Density: calculated and measured

### stangersite (SnGeS3) (P21/c)
| source | value | notes |
|---|---|---|
| experiment | 3.879 g/cm³ | monoclinic, calculated from X-ray cell |
| PBE | 3.37 g/cm³ | calculated |

### 1T-PtS2 (P-3m1)
| source | value | notes |
|---|---|---|
| experiment | 7.66 g/cm³ | 298 K |
| experiment | 7.85 g/cm³ | hexagonal, 298 K |
| r2SCAN+D4 | 7.58 g/cm³ | calculated |
| r2SCAN | 7.03 g/cm³ | calculated |
| optB88-vdW | 7.56 g/cm³ | calculated |
| HSE06+D3 | 7.77 g/cm³ | calculated |
| optB86b-vdW | 7.86 g/cm³ | calculated |

### BaAg2SnS4 (I222)
| source | value | notes |
|---|---|---|
| experiment | 5.022 g/cm³ | orthorhombic, X-ray density |
| experiment | 5.003 g/cm³ | orthorhombic, single crystal, X-ray density |
| r2SCAN | 4.9 g/cm³ | calculated |
| HSE06 | 4.859 g/cm³ | calculated |
| r2SCAN+rVV10 | 5.04 g/cm³ | calculated |
| r2SCANh | 4.91 g/cm³ | calculated |
| PBE | 4.76 g/cm³ | calculated |

### pyrochlore Dy2Ti2O7
| source | value | notes |
|---|---|---|
| experiment | 6870 kg/m³, or 6.87 g/cm³ | - |
| r2SCAN0 | 7.01 g/cm³ | calculated |
| r2SCAN | 6.9 g/cm³ | calculated |

### MoP (P-6m2)
| source | value | notes |
|---|---|---|
| experiment | 7.34 g/cm³ | hexagonal, 298 K |
| experiment | 7.271 g/cm³ | X-ray |
| r2SCAN+D4 | 7.37 g/cm³ | calculated |
| LDA | 7.529 g/cm³ | calculated |
| r2SCAN | 7.31 g/cm³ | calculated |
| PBEsol | 7.451 g/cm³ | calculated |
| PBE | 7.25 g/cm³ | calculated |

### Na2GeS3 (P21/c)
| source | value | notes |
|---|---|---|
| experiment | 2.6 g/cm³ | monoclinic, calculated from lattice parameters, X-ray |
| experiment | 2.51 g/cm³ | monoclinic |
| r2SCAN+rVV10 | 2.61 g/cm³ | calculated |
| r2SCAN | 2.53 g/cm³ | calculated |
| HSE06 | 2.48 g/cm³ | calculated |

### CeBe13 (Fm-3c)
| source | value | notes |
|---|---|---|
| experiment | 3.041 g/cm³ | X-ray density |
| r2SCAN | 3.12 g/cm³ | calculated |

### scheelite-type RbReO4
| source | value | notes |
|---|---|---|
| experiment | 4.99 g/cm³ | H0_4 |
| r2SCAN+rVV10 | 5.15 g/cm³ | calculated |
| HSE06 | 4.716 g/cm³ | calculated |
| r2SCAN | 4.95 g/cm³ | calculated |
| PBE | 4.57 g/cm³ | calculated |
| optB86b-vdW | 4.98 g/cm³ | calculated |

### CaO2 (I4/mmm)
| source | value | notes |
|---|---|---|
| experiment | 3.23 g/cm³ | - |
| HSE06 | 3.26 g/cm³ | calculated |
| r2SCANh | 3.35 g/cm³ | calculated |
| PBEsol | 3.349 g/cm³ | calculated |
| r2SCAN0 | 3.39 g/cm³ | calculated |
| r2SCAN | 3.33 g/cm³ | calculated |

### Co3B (Pnma)
| source | value | notes |
|---|---|---|
| experiment | 8.131 g/cm³ | X-ray |
| experiment | 8.13 g/cm³ | orthorhombic, theoretical density |
| PBE | 8.31 g/cm³ | calculated |
| r2SCAN | 8.43 g/cm³ | calculated |
| PBEsol | 8.638 g/cm³ | calculated |

### rhodochrosite (MnCO3) (R-3c)
| source | value | notes |
|---|---|---|
| experiment | 3.663 g/cm³ | rhodochrosite |
| experiment | 3.7 g/cm³ | rhodochrosite, at STP |
| experiment | 3.6 g/cm³ | rhodochrosite |
| HSE06 | 3.68 g/cm³ | calculated |
| PBEsol | 3.813 g/cm³ | calculated |
| PBE | 3.633 g/cm³ | calculated |
| r2SCAN | 3.739 g/cm³ | calculated |
| r2SCAN+U+rVV10 | 3.74 g/cm³ | calculated |

### alpha-Sr3(PO4)2 (R-3m)
| source | value | notes |
|---|---|---|
| experiment | 4.53 g/cm³ | trigonal |
| PBE | 4.37 g/cm³ | calculated |
| LDA | 4.742 g/cm³ | calculated |
| HSE06 | 4.49 g/cm³ | calculated |
| r2SCAN | 4.52 g/cm³ | calculated |
| PBEsol | 4.567 g/cm³ | calculated |